Na3BrI2 (P-3m1), (0001) in-plane biaxial strain of +3%
functional: DFT (PBE)
static k value: 9

Sc2O3 (R-3c), uniaxial [0001] strain of +1%
functional: DFT (PBEsol)
static k value: 21
measured: unstrained Sc2O3 (Ia-3): static permittivity 14.5

wurtzite ZnS (P63mc)
functional: DFT (PBEsol)
static k value: 9
measured: ZnS (phase not stated): static permittivity 8.32 (298 K, eps11, clamped, at 10 kHz)

Sn3MgO4 (Amm2)
functional: PBE+D3(BJ)
static k value: 15